tetragonal CdNiSnSe4 in I-4, using the CdZnSnSe4 cell parameters / r2SCAN meta-GGA (remark: doubtful: the run may have ended in a false, metastable or unconverged electronic or spin state) / density of states within about 0.2 eV of the Fermi level 0.562 states/eV per atom / spin polarisation near the Fermi level -99.94 %
cubic La3CAs in Pm-3m / DFT-LDA / density of states within about 0.2 eV of the Fermi level 0.650 states/eV per atom / shear modulus (Hill average) 37.62 GPa / Young's modulus (Hill average) 96.05 GPa / elastic constant C11 147.3 GPa / elastic constant C12 33.75 GPa / elastic constant C44 28.41 GPa
rhombohedral Hf5Ga2C3 in R-3m, external pressure of 8 GPa / r2SCAN+SOC / density of states within about 0.2 eV of the Fermi level 0.216 states/eV per atom
tetragonal BaAg2Ge2 in I4/mmm / BEEF-vdW / density of states within about 0.2 eV of the Fermi level 0.385 states/eV per atom
tetragonal SnPb5Si2 in I-4 / r2SCAN meta-GGA / density of states within about 0.2 eV of the Fermi level 0.144 states/eV per atom
hexagonal Zr3IrCuNiAl3 in P-6 / DFT (PBEsol) / density of states within about 0.2 eV of the Fermi level 0.356 states/eV per atom / shear modulus (Hill average) 72.88 GPa / Young's modulus (Hill average) 188.3 GPa / elastic constant C11 244.2 GPa / elastic constant C12 78.74 GPa / elastic constant C13 130.4 GPa
NbCuCo4 in F-43m / SOGGA / density of states within about 0.2 eV of the Fermi level 1.348 states/eV per atom / spin polarisation near the Fermi level -54.22 % / largest spin moment on one atom 0.773 μB
orthorhombic CrAl in Cmcm / DFT (PBEsol) / density of states within about 0.2 eV of the Fermi level 0.851 states/eV per atom / mean Fermi velocity 2.312 10⁵ m/s / spin polarisation near the Fermi level 7.55 % / largest spin moment on one atom 0.584 μB